First-principles data

crystal & symmetry & case & theory & work function [eV] \\
\hline
Ge5Si3C2 & Imm2 & (010) surface, 3.6 Å film & HISS & 4.39 \\